Calculated properties

At the r2SCAN on r2SCAN+rVV10 geometries level, a surface Hf atom (bonded to 6 O and H; 1.0 Å below the adsorbate-free surface's top heavy atom) beside reacted SiHMe3 (split into C3H9Si (on Hf and O) and H (on Hf)) on clean (001)-oriented monoclinic HfO₂ surface (θ = 0.95 nm⁻²) (remark: the surface is metastable, as it has a lower form; other products may be lower) shows a ground-state q_Bader(Hf) of 2.58 e and a Bader atomic charge q(Hf) in the core-hole final state, hole charge counted of 2.68 e.